Computed values

Crystal & Space group & System & Functional & Result \\
\hline
tetragonal Ag4CuAuBi2Te8 & I-4m2 & - & DFT (r2SCAN) & mean density of states in a window of roughly ±0.4 eV centred on EF 0.575 states/eV per atom \\
orthorhombic MnSn6 & Cmcm & at 3 GPa & DFT (r2SCAN) & mean density of states in a window of roughly ±0.4 eV centred on EF 0.516 states/eV per atom; spin polarization P close to the Fermi level -6.34 %; largest local magnetic moment (spin contribution) 3.776 μB \\
tetragonal La10Ag8ZnCu & I4/mmm & - & DFT-PBEsol & mean density of states in a window of roughly ±0.4 eV centred on EF 1.065 states/eV per atom \\
TiNb15 & Pm-3m & +0.8% biaxial strain in the (110) plane & r²SCAN+D3(BJ)-ATM & mean density of states in a window of roughly ±0.4 eV centred on EF 1.395 states/eV per atom; E(ε) − E(0) 1.144 meV per atom; average in-plane stress (tensile positive) 0.943 GPa \\